hydroxylated wurtzite ZnO(0001), with 5.6 bridging OH per nm², surface Zn atom (bonded to 3 O, and to N of the adsorbate; 1.1 Å below the adsorbate-free surface's top heavy atom) beside the adsorbed product of the step O-Sn(iPr)(NMe2)2* + H2O → O-Sn(iPr)(NMe2)(OH)* + HNMe2 (earlier: Sn(iPr)(NMe2)3 binds at O-H and loses NMe2 as HNMe2), coverage 0.92 per nm² | r²SCAN+rVV10 (remark: the slab has an unscreened polarization field; the product may have lower forms) | shortest bond length Zn-O: 1.98 Å | longest bond length Zn-O: 2.04 Å | bond length Zn-N (to the adsorbate): 2.05 Å